First-principles data

CaAg2Zn9 (C2/m, no. 12), neutral V_{Zn} defect (site 3 of 3), 36-atom cell, from the pure elements by HSE06 (remark: doubtful: it includes the strain energy of another functional's geometry) => defect formation energy 0.05 eV
Sc4RuCo3 (P4/mmm, no. 123), Ta_{Sc} defect (next to 8 Co), 1 in 16 by PBEsol => substitution energy E_sub -0.16 eV
MnNi3Ga, (110)-cut slab, about 8 Å thick (on the ordered crystal's own axes), with Pt for the outermost Ni by r2SCAN (remark: doubtful: the cells may differ in a second way, such as a distortion that only some of them made, so their differences needn't come from the stated change) => vacuum work function 4.57 eV
NbV5 (P2/m, no. 10) by PBEsol+SOC => cell volume per atom 13.7 Å^3/atom